With harmonic transition-state theory on rev-vdW-DF2, we obtain for the reaction Co(tmeda)* → Co(CH3N(CH3)CH2CHN(CH3)CH3)* + H* on Si-terminated CoSi2(111) (tmeda: tetramethylethylenediamine) (remark: this method missed its lab check on barriers; the barrier may be too low, as DFT didn't follow the whole path) a log10 k_fwd (s⁻¹) at 200 °C of 5.3, a log10 k_fwd (s⁻¹) at 300 °C of 6.7, a log10 k_fwd (s⁻¹) at 400 °C of 7.7 and a log10 of the backward rate constant in site⁻¹ s⁻¹ at 300 °C and unit coverages of 4.9.

Calculations on the reaction Si(nPr)(OMe)3 → Si(nPr)(OMe)2* + OMe* (Si(nPr)(OMe)3 = trimethoxy(propyl)silane) on bare C54 TiSi2(001) surface (1.57 nm² surface unit cell, gas-phase pressure of 10 Pa) with transition-state theory on optB88-vdW//r²SCAN+rVV10 (remark: r2SCAN+rVV10 missed its lab check on sticking probabilities; a lower, reacted state exists; includes a rearrangement of the surface; the slab has a lower form) yield an activation energy of the reaction from the adsorbed state, from the local Arrhenius slope at 250 °C of 0.10 eV, a log10 of the forward rate constant from the adsorbed state (s⁻¹) at 250 °C of 10.9 and a log10(r_fwd / s⁻¹) per site at 250 °C, reverse reaction neglected of 4.3.

With CCSD(T) with measured sublimation enthalpies, we obtain for the reaction Rh(CH2CHCHCH2)Cp(g) + 1/4 CH3OH(g) → Rh(s) + CpH(g) + CH2CHCHCH2(g) + 1/4 CO(g) a ΔH(298 K) of reaction of 0.21 eV.

Calculations on gaseous MgBr2⁺ (doublet, cation of: magnesium dibromide) with ωB97X-D3(BJ) yield a centre-to-ligand Mg–Br distance of 2.361 Å and a θ_Br-Mg-Br of 79 degrees.

With RPBE//rev-vdW-DF2, we obtain for B2* → 2 B* on Al/Rh-terminated RhAl(110) (remark: not checked against measurements) a ΔE of reaction with adsorbates at infinite separation of -0.50 eV.

Calculations on the Mg–H complex (Mg(Zn)–H(i)) in wurtzite zinc monoxide (space group P63mc, hexagonal) (in the q = +1 charge state) with DFT-r2SCAN (remark: such values missed their lab check) yield an initial-state shift in O 1s core-electron binding energy (ΔCEBE) from its perfect-crystal value, for a single atom 5.1 Å from the defect center of 0.68 eV.

With PBEsol on HSE06 geometries, we obtain for P on Al's site in alpha-Al2O3 (space group R-3c) (charge -3, spin 1/2, about C1 symmetry, nucleus: Al with 6 O at 1.83 to 1.98 Å, 4.49 Å from the atom with the most spin) (remark: this charge is never the stable one) a ²⁷Al CQ of -2.74 MHz and a spin-up minus spin-down electron count in the atom's Voronoi cell of 0.006 electrons.

Calculations on SiH2Br2 adsorbed on W(110) with r²SCAN+rVV10//rev-vdW-DF2 (remark: the same calculation in rev-vdW-DF2 missed its lab check on binding energies; some starts fell apart, so it may be short-lived) yield a Gibbs adsorption energy within the harmonic approximation at 200 °C and 10 Pa of -2.04 eV, a Gibbs adsorption energy within the harmonic approximation at 300 °C and 10 Pa of -1.78 eV and a Gibbs adsorption energy within the harmonic approximation at 400 °C and 10 Pa of -1.52 eV.

Calculations on a Ga atom (bonded to 4 O; 3.26 Å from the defect) at interstitial H (charge +1; as a hydroxyl; nearest metals Ga at 2.5 Å, In at 2.6 Å, Zn at 2.7 Å, Ga at 2.9 Å and Ga at 3.3 Å) in amorphous oxide with a metal composition of In:Ga:Zn = 1:3:2 with DFT-r2SCAN (remark: such values missed their lab check; a learned potential made the glass) yield a ⁷¹Ga quadrupolar coupling constant C_Q of 15.0 MHz and an EFG asymmetry parameter η of 0.86.

With B2GP-PLYP-D3(BJ)//ωB97X-D3(BJ), we obtain for gaseous CrOF2 (name: difluorooxochromium) (remark: not checked against measurements; the double hybrid and the other functionals disagree) a vertical detachment energy (VDE) of the anion of 3.63 eV.

Calculations on Cl on O's site in amorphous Ga-Zn oxide (Ga:Zn = 1:5) (at an O site originally bonded to Zn at 1.82 Å, Zn at 2.05 Å, Zn at 2.12 Å, Zn at 2.18 Å) with DFT-HSE06 (remark: a learned potential made the glass; not checked against measurements; one site in one model; in a larger cell the conduction band may take its electrons) yield an E_CBM - E(+/-) of -0.24 eV.

With DFT-HSE06, we obtain for a Pt atom occupying a Zr lattice site (Pt(Zr)) in tetragonal zirconium(IV) oxide (remark: a further charge may be stable) a lowest stable charge state of -4 e.

With DFT-r2SCAN, we obtain for substitutional N at the O site in low-density amorphous InGaZnO4 (ρ = 5.24 g/cm³) (defect charge state 0, N forming bonds of 1.96 Å with Zn and of 2.08 and 2.11 Å with In) (remark: a learned potential made the glass) a net Bader charge of that nitrogen atom of -1.07 e.

With rev-vdW-DF2, we obtain for SiH4 adsorbed on Ni-terminated δ-Ni2Si(100) (axes b < a < c) precovered with 1.9 (EtCp) per nm² (slab cell with a surface area of 1.57 nm²) (remark: it may split as it lands) a nearest surface Ni distance from adsorbate Si of 2.26 Å, a nearest surface Ni distance from adsorbate H of 1.56 Å and a largest Si-H bond length inside the adsorbate of 1.77 Å.

With transition-state theory on r²SCAN+rVV10, we obtain for MoO2Cl2 adsorbed on a full inhibitor layer of diethyl sulfide (bound by Et2S → C2H5S* + C2H5*; 2.6 per nm²), less one molecule per cell, on bare Mo(110) (1.54 nm² cell) (remark: not checked against measurements; the reference layer relaxed to a lower form; with estimated vibrations) an activation energy for molecular desorption from the Arrhenius equation at 400 °C of 4.34 eV, a log10 of the pre-exponential factor for molecular desorption in s⁻¹ at 400 °C of 18.2, a 250 °C rate constant for desorption as the intact molecule, as log10(k/s⁻¹) of -23.6, a 400 °C rate constant for desorption as the intact molecule, as log10(k/s⁻¹) of -14.3 and a 550 °C rate constant for desorption as the intact molecule, as log10(k/s⁻¹) of -8.4.

With LC-ωPBE-D3(BJ)/SMD//B3LYP-D4, we obtain for the cleavage of the Si–N bond of the silicon nitride cluster model Si(NHSiH3)2(OH)-NHSiH3 by HCl in aqueous solution (3 extra explicit H2O, [preassociated etchant] = 1 M, associative mechanism) (remark: this method missed its lab check; the change with temperature is unreliable; ωB97M-V's Si-N barriers are far below those from measured etch rates) a log10 of the reaction rate per bond in 1/s from the Eyring equation at 80 °C with the preassociated etchant complex at 1 M of 4.5.

Calculations on rutile TiO2 ((111) film clamped to the lattice of RuO2, space group Cm, the ideal rutile cell's axes a ≤ b, single domain at 0 K and fixed strain) with DFT (LDA) (remark: the same calculation in r2SCAN+rVV10 missed its lab check; its symmetry isn't settled; r2SCAN+rVV10 missed a lab check of how strain shifts anatase's soft mode; undoped rutile TiO2 comes out much too soft) yield an induced out-of-plane polarisation at a field of 1 MV/cm, in the softer sense of 27.92 μC/cm² and a stored energy density at an out-of-plane field of 1 MV/cm in the softer direction of 13.91 J/cm³.

With ωB97M-V/SMD//B3LYP-D4 with no outer waters, we obtain for the aqueous conversion of [Hg(C2H3O2)(H2O)3]⁺ (roughly trigonal bipyramidal, singlet, ligand bound by 2 carboxyl O) to [Hg(C2H3O2)(H2O)5]⁺ (octahedral, singlet, ligand bound by 1 carboxyl O) (balanced by liquid water; ligand, in any protonation state: acetate) (remark: not checked against measurements) a standard ΔG at 25 °C of 9.8 kJ mol⁻¹.

Calculations on the gas-phase dissociative ionization e⁻ + GaCl2(SMe) → GaCl(SMe)⁺ + Cl + 2 e⁻ with r²SCAN-D4//ωB97X-D3(BJ) (remark: not checked against measurements) yield a thermodynamic energy threshold E_thr at 0 K of 11.66 eV.

Calculations on the second transition state in the aqueous cleavage of the Si-O bond of Si(OSiH3)(CH3)2-OSiH3 (a cluster model of a low-k organosilicate) by acid hydrolysis with H3O⁺ (3 further explicit waters, etchant at 1 mol/L, associative path; at this point: Si-O breaks) with ωB97M-V/SMD//B3LYP-D4 yield a WBI(Si–O_leaving) of 0.18, an IAO-derived charge of the silicon center of 1.67 e and an IAO atomic charge on the departing O atom of -0.87 e.

Calculations on the reaction [C4H12NSi]H* + MoCl5 → [C4H12NSi]MoCl4* + HCl at a full inhibitor layer of bis(dimethylamino)dimethylsilane (bound by SiMe2(NMe2)2 + 2 H* → SiC4H13N* + C2H7N; 2.0 per nm²), less one molecule per cell, on amorphous WO3 with 4.1 OH per nm² (a model of tungsten's native oxide) (1.46 nm² cell, gas at 10 Pa) with transition-state theory on HSE06-D3(BJ)//r²SCAN+rVV10 (remark: not checked against measurements; from a constrained structure, not a true saddle; one patch of a glass that a learned potential made; with estimated vibrations) yield a log10 of the forward rate constant from the adsorbed state (s⁻¹) at 400 °C of -12.4.

Calculations on oxygen vacancy in TaN(001)/a-Al2O3/TaN(001) stack (+4.8 O/nm²) (interface #1, 5.9 Å from the electrode's outermost atomic layer, in amorphous Al2O3, CN = 3 (Al), 8.0×10¹³/cm²) with DFT-r2SCAN (remark: one site in one model) yield a q at EF of the electrode of 0.00 e, a change in the electrode's Bader electron count caused by the defect of -0.01 and a closest Al-Al approach across the vacancy of 2.83 Å.

With PBEsol ΔSCF on r²SCAN+rVV10 geometries, we obtain for a surface Si atom (bonded to 4 Ni and Si, and to Si of the adsorbate; 0.1 Å above the adsorbate-free surface's top heavy atom) beside reacted SiMeCl3 (split into CH3Cl2Si (on Ni and Si) and Cl (on Si)) on NiSi(010) (clean surface, Pnma indexing, b = shortest axis) (areal coverage of 0.89 per square nanometer) (remark: its lab check passed, but had no case like this; the thin slab distorts; the surface is metastable, as it has a lower form; other products may be lower) a binding energy of the Si 2p3/2 photoemission line (zero at the Fermi level, calibrated using one measured line) of 99.39 eV and a ΔBE(Si 2p3/2) vs. the substrate peak of -0.38 eV.

With PBEsol ΔSCF on r²SCAN+rVV10 geometries, we obtain for a Fe atom (in C4FeO4; bonded to 4 C, and to 3 Cu of the surface) of reacted Fe(CO)5 (split into C4FeO4 (on Cu) and CO (on Cu)) on bare (111)-oriented copper surface (areal coverage of 1.14 per square nanometer) (remark: not checked against measurements; other products may be lower; less sure for a transition metal in a compound) a work-function-corrected Fe 2p3/2 binding energy shift vs. Fe with 5 bonded C neighbours in Fe(CO)5 vapour (Φ of the adsorbate-free surface added) of -3.27 eV.